1. Cu (copper) in #225, Si_Cu + N_i defect complex, 108-site supercell: PBEsol on rescaled r²SCAN geometries (remark: not checked against measurements; only an order of magnitude, with no vibrational entropy) log10 of the equilibrium association constant K = [XY]/([X][Y]) in dilute solution at 100 °C (pair and free-solute concentrations per host atom) 6.1, log10 of the equilibrium association constant K = [XY]/([X][Y]) in dilute solution at 400 °C (pair and free-solute concentrations per host atom) 3.7
2. CuAl2 in I4/mcm, C-N pair (interstitial C and interstitial N), θ phase structure, 96-site supercell: PBEsol on rescaled r²SCAN geometries (remark: not checked against measurements; only an order of magnitude, with no vibrational entropy) log10 of the equilibrium association constant K = [XY]/([X][Y]) in dilute solution at 100 °C (pair and free-solute concentrations per host atom) 4.8, log10 of the equilibrium association constant K = [XY]/([X][Y]) in dilute solution at 400 °C (pair and free-solute concentrations per host atom) 3.1
3. Al (aluminum) in #225, Cu_Al–F_Al pair (with F off-center), 108-site supercell: RPBE on rescaled r²SCAN geometries (remark: not checked against measurements; takes r2SCAN's k-mesh correction, which is too large for this functional; may include binding to the vacancy beside F; may not be converged with the k-mesh; only an order of magnitude, with no vibrational entropy) log10 of the equilibrium association constant K = [XY]/([X][Y]) in dilute solution at 100 °C (pair and free-solute concentrations per host atom) 2.5, log10 of the equilibrium association constant K = [XY]/([X][Y]) in dilute solution at 400 °C (pair and free-solute concentrations per host atom) 2.0